Simulation summary

When Nd₃Ir (Pnma, no. 62) is calculated with r2SCAN (remark: 4f moments left out), the log moment slope with log volume is 5.57 and the hydrostatic bulk modulus is 48.4 GPa.